Simulation summary

Compound, Space group, Functional, Remark, Highest zone-center phonon [cm-1]
Ag₃FrS₂, "P3̄m1, trigonal", DFT-r2SCAN, without LO-TO splitting, 352